At the DFT (PBE) level, LiMg2Ag (Fm-3m) shows a density of states within about 0.2 eV of the Fermi level of 0.343 states/eV per atom, a mean Fermi velocity of 10.37 10⁵ m/s, a shear modulus (Hill average) of 25.87 GPa, a Young's modulus (Hill average) of 65.32 GPa, an elastic constant C11 of 62.09 GPa and an elastic constant C12 of 37.65 GPa.
According to DFT (PBE), the Ni-Ga compound Ni2Ga3 (#164) has a density of states within about 0.2 eV of the Fermi level of 0.288 states/eV per atom.
At the DFT (PBEsol) level, Co3GaN (Pm-3m) shows a density of states within about 0.2 eV of the Fermi level of 0.684 states/eV per atom, a spin polarisation near the Fermi level of -20.90 % and a largest spin moment on one atom of 0.782 μB.
According to optB88-vdW, CrNbCN (R3m) has a density of states within about 0.2 eV of the Fermi level of 0.383 states/eV per atom, a mean Fermi velocity of 3.517 10⁵ m/s, a spin polarisation near the Fermi level of 1.28 % and a largest spin moment on one atom of 1.956 μB.
According to DFT (r2SCAN), Rb2ZnCoCl6 (rubidium zinc cobalt chloride) (#164) has a density of states within about 0.2 eV of the Fermi level of 0.542 states/eV per atom, a spin polarisation near the Fermi level of -100 % and a largest spin moment on one atom of 2.588 μB.
At the DFT (PBEsol) level, Sn2CGe (P3m1) (+2% uniaxial strain along [0001], other dimensions held) shows a density of states within about 0.2 eV of the Fermi level of 0.273 states/eV per atom and a mean Fermi velocity of 4.037 10⁵ m/s.
At the DFT (PBEsol) level, TiWNi2Si4 (titanium tungsten nickel silicide) (#10) (at 8 GPa) shows a density of states within about 0.2 eV of the Fermi level of 0.462 states/eV per atom.
According to DFT (PBE), the W-Nb compound WNb (#221) (at 8 GPa) has a density of states within about 0.2 eV of the Fermi level of 0.569 states/eV per atom and a mean Fermi velocity of 8.387 10⁵ m/s.
According to DFT (LDA), Ta2Nb3C5 (tantalum niobium carbide) (#166) ((0001) in-plane biaxial strain of -0.5%) has a density of states within about 0.2 eV of the Fermi level of 0.366 states/eV per atom.
According to DFT (PBE), BaLaNi2O6 (barium lanthanum nickel oxide) (#123) has a density of states within about 0.2 eV of the Fermi level of 0.724 states/eV per atom, a shear modulus (Hill average) of 78.28 GPa, a Young's modulus (Hill average) of 201.6 GPa, an elastic constant C11 of 250.5 GPa, an elastic constant C12 of 112.4 GPa and an elastic constant C13 of 113.3 GPa.
According to DFT (LDA), B2 VRu (#221) ((001) in-plane biaxial strain of +2%) has a density of states within about 0.2 eV of the Fermi level of 1.551 states/eV per atom, a mean Fermi velocity of 3.058 10⁵ m/s, an energy relative to the unstrained cell of 9.811 meV/atom and a mean in-plane stress, positive in tension of 5.663 GPa.
At the DFT (PBE) level, Al2Ta (P6/mmm) shows a density of states within about 0.2 eV of the Fermi level of 0.649 states/eV per atom and a mean Fermi velocity of 4.102 10⁵ m/s.
At the DFT (PBE) level, PbCdS2 (lead cadmium sulfide) (#8) shows a density of states within about 0.2 eV of the Fermi level of 0.047 states/eV per atom.
At the DFT (LDA) level, TaMoN (tantalum molybdenum nitride) (#156) (constrained to the HfMoN lattice) shows a density of states within about 0.2 eV of the Fermi level of 0.639 states/eV per atom and a mean Fermi velocity of 5.294 10⁵ m/s.
At the DFT (LDA) level, the Li-Cr-Zn compound Li3Cr2Zn3 (#99) ((001) in-plane biaxial strain of +1.5%) shows a density of states within about 0.2 eV of the Fermi level of 0.532 states/eV per atom, a spin polarisation near the Fermi level of -17.11 % and a largest spin moment on one atom of 3.792 μB.
At the DFT (r2SCAN) level, the Pt-Cu compound PtCu6 (#166) shows a density of states within about 0.2 eV of the Fermi level of 0.314 states/eV per atom.
According to PW91, HfZrN2 (hafnium zirconium nitride) (#166) has a density of states within about 0.2 eV of the Fermi level of 0.318 states/eV per atom and a mean Fermi velocity of 8.496 10⁵ m/s.
According to DFT (PBEsol), TaVCN (#160) (constrained to the TaNbCN lattice) has a density of states within about 0.2 eV of the Fermi level of 0.504 states/eV per atom and a mean Fermi velocity of 4.078 10⁵ m/s.
At the DFT (PBE) level, SnGe7 (P-43m) (remark: doubtful) shows a density of states within about 0.2 eV of the Fermi level of 0.031 states/eV per atom.
According to DFT (PBE), Ni2P (dinickel phosphide) (#189) (constrained to the Mn2P lattice) has a density of states within about 0.2 eV of the Fermi level of 0.684 states/eV per atom.
At the DFT (r2SCAN) level, the Sc-Pd-Sn compound ScPdSn (#216) shows a density of states within about 0.2 eV of the Fermi level of 0.864 states/eV per atom and a mean Fermi velocity of 3.698 10⁵ m/s.
According to DFT (PBE), SiC (carborundum) (#187) has a density of states within about 0.2 eV of the Fermi level of 0.287 states/eV per atom, a mean Fermi velocity of 10.78 10⁵ m/s and an energy relative to the P3m1 structure of 1296 meV/atom.
According to BLYP, BaAl4 (I4/mmm) has a density of states within about 0.2 eV of the Fermi level of 0.287 states/eV per atom.
At the DFT (LDA) level, hcp cadmium metal (#194) shows a density of states within about 0.2 eV of the Fermi level of 0.198 states/eV per atom and a mean Fermi velocity of 14.39 10⁵ m/s.
At the DFT (LDA) level, umangite (Cu3Se2) ((001) in-plane biaxial strain of +2%) shows a density of states within about 0.2 eV of the Fermi level of 0.821 states/eV per atom.
At the DFT (PBE) level, Hf2Ti2VN5 (hafnium titanium vanadium nitride) (#139) ((001) in-plane biaxial strain of +1%) shows a density of states within about 0.2 eV of the Fermi level of 0.497 states/eV per atom.
According to DFT (LDA), C3Si5 (#156) has a density of states within about 0.2 eV of the Fermi level of 0.249 states/eV per atom.
According to DFT (PBE), Ba2BiTaO6 (barium bismuth tantalum oxide) (#123) (at 6 GPa) has a density of states within about 0.2 eV of the Fermi level of 0.096 states/eV per atom.
According to DFT (PBEsol), AlB2-type niobium diboride (#191) (uniaxial strain ∥ [0001]: +1%) has a density of states within about 0.2 eV of the Fermi level of 0.342 states/eV per atom, a mean Fermi velocity of 8.261 10⁵ m/s, an energy relative to the unstrained cell of 1.040 meV/atom and a uniaxial stress, positive in tension of 3.760 GPa.
According to DFT (PBE), HfNb2CN2 (#156) ((11-20) in-plane biaxial strain of +2%) has a density of states within about 0.2 eV of the Fermi level of 0.436 states/eV per atom.
At the DFT (PBEsol) level, Li2Pt (P6/mmm) (remark: doubtful) shows a density of states within about 0.2 eV of the Fermi level of 0.235 states/eV per atom.
According to DFT (PBE), GeSi5C2 (Pmm2) (-0.5% biaxial strain in the (001) plane) has a density of states within about 0.2 eV of the Fermi level of 0.104 states/eV per atom, an energy relative to the unstrained cell of 0.650 meV/atom and a mean in-plane stress, positive in tension of -0.993 GPa.